Calculated properties

Crystal & Symmetry & Case & Functional & Remark & Result \\
\hline
Li$_{6}$ZnO$_{4}$ & P4$_{2}$/nmc & - & r²SCAN & - & vibrational free energy (50 K) 76 meV/atom; vibrational free energy (100 K) 76 meV/atom; vibrational free energy (200 K) 71 meV/atom; vibrational free energy (298 K) 59 meV/atom; vibrational free energy (600 K) -10 meV/atom; vibrational free energy (1000 K) -156 meV/atom \\
InGaAsP & R3m & - & r2SCAN with spin–orbit coupling & The undoped crystal's own electrons and holes change the coefficient by 10 μV/K or more up to 10¹⁸ per cm³ at 600 K and up to 10¹⁹ at 900 K, and the second set's often at heavier doping and lower temperature too. Those values, of which some even have their sign reversed, hang on the gap, and on giving electrons and holes the same relaxation time. r2SCAN usually makes a gap too narrow. HSE06 gives these bands a gap of 0.61 eV & undoped Seebeck coefficient (300 K) -268 μV/K; undoped Seebeck coefficient (600 K) -161 μV/K; undoped Seebeck coefficient (900 K) -116 μV/K \\
CdUO$_{4}$ & Cmmm & - & r2SCAN with spin–orbit coupling & The holes are so heavy that they may hop rather than move in bands, which the calculation assumes & undoped Seebeck coefficient (900 K) 526 μV/K \\
6H-perovskite Ba$_{3}$FeIr$_{2}$O$_{9}$ & - & - & r2SCAN+U & - & mean phonon frequency (Ba) 99 cm-1; mean phonon frequency (Fe) 210 cm-1; mean phonon frequency (Ir) 189 cm-1; mean phonon frequency (O) 383 cm-1 \\
Ba$_{2}$MgSi$_{2}$O$_{7}$ & C2/c & conduction-band electrons & r2SCAN with spin–orbit coupling & - & Seebeck coefficient at 600 K (doping 1e+18 per cm³) -486 μV/K; Seebeck coefficient at 600 K (doping 1e+19 per cm³) -290 μV/K; Seebeck coefficient at 600 K (doping 1e+20 per cm³) -118 μV/K \\
thoreaulite (SnTa$_{2}$O$_{6}$) & - & - & r²SCAN & - & strongest infrared line 511 cm-1; strongest infrared line's intensity 2325 km/mol; total infrared intensity 15302 km/mol; highest polar longitudinal frequency 922 cm-1 \\
BiGaO$_{3}$ & Pmc2$_{1}$ & - & r²SCAN & signs depend on the cell's orientation & second-harmonic coefficient (d33) -6.80 pm/V; second-harmonic coefficient (d32) -3.73 pm/V; second-harmonic coefficient (d31) -0.23 pm/V \\
sudburyite (PdSb) & P6$_{3}$/mmc & - & r²SCAN & - & superconducting temperature at other mu star (0.10) 1.5 K; superconducting temperature at other mu star (0.16) 0.54 K \\
half-Heusler ErNiSb & F-43m & - & HSE06 & - & undoped Seebeck coefficient (300 K) 228 μV/K; undoped Seebeck coefficient (600 K) 101 μV/K; undoped Seebeck coefficient (900 K) 56 μV/K \\
BaLa$_{2}$TiN$_{4}$ & Cmcm & conduction-band electrons & r2SCAN with spin–orbit coupling & - & highest power factor over relaxation time (300 K) 9.8 ×10¹⁰ W/(m K² s); highest power factor over relaxation time (600 K) 27 ×10¹⁰ W/(m K² s); highest power factor over relaxation time (900 K) 43 ×10¹⁰ W/(m K² s) \\
NdCuSb$_{2}$ & P4/nmm & - & r²SCAN & - & phonon energy below which half of the resistivity at 77 K lies 12 meV \\
Na$_{3}$In(PO$_{4}$)$_{2}$ & C2/m & - & r²SCAN & - & energy above hull 0.0 meV/atom; cohesive energy 4.89 eV/atom; density 3.74 g/cm³ \\
AuRhS$_{2}$ & C2/c & - & r²SCAN & without LO-TO splitting & highest zone-center phonon 409 cm⁻¹ \\
Sr$_{2}$ZnSbN & P2$_{1}$/m & hole transport & HSE06 with spin–orbit coupling & - & Seebeck coefficient at 600 K (doping 1e+18 per cm³) 495 μV/K; Seebeck coefficient at 600 K (doping 1e+19 per cm³) 301 μV/K; Seebeck coefficient at 600 K (doping 1e+20 per cm³) 136 μV/K \\
TiPtSi & F$\bar{4}$3m & - & r²SCAN & - & static dielectric constant 21.5 \\
high-temperature BaGeO$_{3}$ & - & hole transport & HSE06 with spin–orbit coupling & The holes are so heavy that they may hop rather than move in bands, which the calculation assumes & Seebeck coefficient at 300 K (doping 1e+18 per cm³) 790 μV/K; Seebeck coefficient at 300 K (doping 1e+19 per cm³) 592 μV/K; Seebeck coefficient at 300 K (doping 1e+20 per cm³) 395 μV/K; Seebeck coefficient at 300 K (doping 1e+21 per cm³) 203 μV/K \\
CsGdTe$_{4}$ & P4/nbm & - & r2SCAN+rVV10 & - & magnetic moment 0.00 μB per atom \\
GaAs & P4$_{2}$/mnm & hole transport & r2SCAN with spin–orbit coupling & The undoped crystal's own electrons and holes change the coefficient by 10 μV/K or more up to 10¹⁸ per cm³ at 900 K, and the second set's often at heavier doping and lower temperature too. Those values hang on the gap, and on giving electrons and holes the same relaxation time. r2SCAN usually makes a gap too narrow. HSE06 gives these bands a gap of 1.24 eV & Seebeck coefficient at 600 K (doping 1e+18 per cm³) 548 μV/K; Seebeck coefficient at 600 K (doping 1e+19 per cm³) 354 μV/K; Seebeck coefficient at 600 K (doping 1e+20 per cm³) 177 μV/K; Seebeck coefficient at 600 K (doping 1e+21 per cm³) 73 μV/K \\
Ba2BiO4 & I4/mmm & - & r²SCAN & - & volume 18.4 Å³ per atom \\
WMoO$_{6}$ & R3m & hole transport & HSE06 with spin–orbit coupling & - & Seebeck coefficient at 900 K (doping 1e+18 per cm³) 850 μV/K; Seebeck coefficient at 900 K (doping 1e+19 per cm³) 651 μV/K; Seebeck coefficient at 900 K (doping 1e+20 per cm³) 453 μV/K; Seebeck coefficient at 900 K (doping 1e+21 per cm³) 254 μV/K \\
AgFe$_{2}$GaTe$_{4}$ & I$\bar{4}$2m & - & r2SCAN+rVV10 & - & rms displacement along one axis at 0 K (Ag) 0.051 Å; rms displacement along one axis at 0 K (Fe) 0.051 Å; rms displacement along one axis at 0 K (Ga) 0.047 Å; rms displacement along one axis at 0 K (Te) 0.042 Å \\
CaMg$_{2}$WN$_{4}$ & Pmn2$_{1}$ & - & r²SCAN & - & rms displacement along one axis at 298 K (Ca) 0.086 Å; rms displacement along one axis at 298 K (Mg) 0.079 Å; rms displacement along one axis at 298 K (W) 0.060 Å; rms displacement along one axis at 298 K (N) 0.081 Å \\
CaNb$_{2}$O$_{6}$ & C2/m & 600 K & r²SCAN & - & median free path (heat carriers) 8.8 nm; median speed (heat carriers) 3.2 km/s; median lifetime (heat carriers) 2.7 ps \\
Zr2ON2 & I4/mmm & - & r²SCAN & - & highest phonon frequency 934 cm-1; highest longitudinal phonon frequency at gamma 934 cm-1; mean phonon frequency 377 cm-1; Debye temperature of the mean phonon frequency 723 K; widest phonon gap 0 cm-1; zero point energy 70.1 meV/atom \\